We ran DFT (r2SCAN) on BaGa2Sn6 (space group #123) and found that its energy width ΔE of the hyperbolic window is 0.00 eV and its mean ε2 over 800–2500 nm (interband only, no Drude term) is 77.
When α-Cu(IO3)2 is calculated with DFT (r2SCAN), the avg. Bader charge (Cu) is 1.31 e, the avg. Bader charge (I) is 2.71 e and the avg. Bader charge (O) is -1.12 e.